r2SCAN run on Ni2Al3 in P-3m1, D5_13, tensile loading in the [2-1-10] direction under uniaxial stress (remark: past the first instability in r2SCAN) finished: separation of the nickel–aluminum neighbours most extended by the load at 17.5% applied tensile strain = 2.793 angstrom, separation of the nickel–aluminum neighbours most extended by the load at 20% applied tensile strain = 2.839 angstrom, separation of the nickel–aluminum neighbours most extended by the load at 22.5% applied tensile strain = 2.886 angstrom, separation of the nickel–aluminum neighbours most extended by the load at 25% applied tensile strain = 2.935 angstrom, separation of the nickel–aluminum neighbours most extended by the load at 27.5% applied tensile strain = 2.982 angstrom